Computed values

ScVGaAs (space group Pmn2₁) by r²SCAN -> calculated electronic band gap 0.00 eV